Computed values

We ran DFT-r2SCAN on TiZrV₂Si₄ [Pm, monoclinic] and found that its mean distance between the vanadium site and the 7 closest atoms is 2.608 Å.
We ran r2SCAN+rVV10 on NiV2Se6 [C2/m] and found that its mean distance between the vanadium site and the 7 closest atoms is 2.519 Å.